First-principles data

hcp metallic silver (No. 194), substitutional copper, 1 out of 36
functional: r2SCAN+SOC
DOS within ~0.4 eV of E_F: 0.268 states/eV per atom

AlIr2Mg2 (No. 71)
functional: r2SCAN-L
DOS within ~0.4 eV of E_F: 0.391 states/eV per atom

CsO3 (P21/c)
functional: DFT (LDA)
DOS within ~0.4 eV of E_F: 0.657 states/eV per atom

Co8Ni3 (No. 12)
functional: SOGGA
DOS within ~0.4 eV of E_F: 1.108 states/eV per atom
spin polarization ratio near the Fermi energy: -66.72 %
maximum atom-resolved spin moment: 1.688 μB